Computed values

Formula & Case & Functional & Remark & Enthalpy of reaction at 298 K [kJ/mol] \\
\hline
gas-phase ligand exchange Ni(Me-amd)2 + SiH2Cl2 → Ni(Me-amd)Cl + SiH2ClN(C(CH3)(NCH3))(CH3) & Me-amd: N,N'-dimethylacetamidinate & PW6B95-D3(BJ)//ωB97X-D3(BJ) & not checked against measurements & -15.5 \\